Simulation summary

tetragonal Sn2ZrTiO6 [P4mm] by SevenNet-l3i5 (machine-learned potential) => formation energy from the elements -2.32 eV atom⁻¹